DFT results

Formula	System	Theory	Remark	Defect-induced initial-state O 1s CLS of a single atom at 1.0 Å from the centre of the defect [eV]	Defect-induced initial-state O 1s CLS of a single atom at 1.7 Å from the centre of the defect [eV]	Defect-induced ΔE$_B$(Al 2p) (initial state, one atom 2.3 Å from the defect center, lower of 2 distinct values there) [eV]	Defect-induced Al 2p core-level binding energy shift (initial-state approximation, single atom at 2.3 Å from the defect centre, higher-valued of 2 groups there) [eV]	Defect-induced initial-state Al 2p CLS of a single atom at 2.4 Å from the centre of the defect [eV]	Defect-induced initial-state O 1s CLS of a single atom at 2.4 Å from the centre of the defect [eV]
amorphous Al$_2$O$_3$ film on amorphous InGaZn$_4$O$_7$	O vacancy with added H (charge +3; 3.7 Å into the amorphous Al2O3 from the interface; nearest its centre are H at 0.0 Å, O at 1.0 Å and O at 1.7 Å) in a stack	PBEsol on HSE06 geometries	atoms' shifts narrowly missed their lab check; one small model of the interface; includes a wider rearrangement of the stack; atoms move off their sites; the passivant doesn't stay bonded at the defect; a lower structure may be missing	2.07	1.34	0.64	0.79	0.78	0.72